Computed values

According to PBEsol, HfZr2TiO8 [Cmm2] ((001) biaxial strain, ε = -1.5%) (remark: doubtful) has an electron effective mass of 1.28 mₑ. According to PBEsol, ordered OsGe0.25Si0.75 [R3] ((11-20) biaxial strain, ε = -3%) (remark: doubtful: the gap is so narrow that the bands may be inverted) has an electron effective mass of 0.78 mₑ. According to PBEsol, ZnGeCSe [I212121] (+4.5% biaxial strain in the (100) plane, other dimensions held) (remark: doubtful: the gap is so narrow that the bands may be inverted) has an electron effective mass of 0.37 mₑ. At the PBE+D3 level, Cu2GaAlO4 [P2/m] (P = 2.5 GPa) shows an electron effective mass of 0.53 mₑ. At the r²SCAN level, a freestanding sheet of Hf2ZrS2Se4 (uniaxially strained in-plane by +0.75%, normal to a shortest lattice vector) (remark: doubtful) shows an electron effective mass of 0.43 mₑ. According to PBEsol, ZrGeO4 [Cmmm] has an electron effective mass of 0.35 mₑ. According to rev-vdW-DF2, hexagonal InGaO3 ((0001) biaxial strain, ε = +1%) has an electron effective mass of 0.18 mₑ. According to PBEsol, BaPbZr2O6 [Amm2] has an electron effective mass of 0.62 mₑ. According to r²SCAN, alpha-CuAlCl4 (shear strain of +3% between the [001] and [110] directions) has an electron effective mass of 0.41 mₑ. At the PBE level, ordered Sn0.2Si0.8C [R3m] (shear strain of +0.75% between the [1-100] and [0001] directions) shows an electron effective mass of 0.39 mₑ. According to TPSS, LaYGa2O6 [P4/mmm] has an electron effective mass of 0.53 mₑ. According to PBE, ordered GeS0.5Te0.5 [Cm] ((001) biaxial strain, ε = +2%) has an electron effective mass of 0.21 mₑ.